According to DFT-r2SCAN, YbCoC2 (Amm2) has a normalized volume derivative of the magnetic moment, (V/M)(dM/dV) of 1.27 and a B of 140 GPa.

According to DFT-r2SCAN, Bi(SeO$_3$)Br (P2$_1$2$_1$2$_1$) has an electron occupation of the 4p subshell per bromine atom of 5.4, a centre of gravity of the occupied Br 4p states with respect to the top of the valence band of -1.21 eV, an electron occupation of the 2p subshell per oxygen atom of 4.9 and a centre of gravity of the occupied O 2p states with respect to the top of the valence band of -2.64 eV.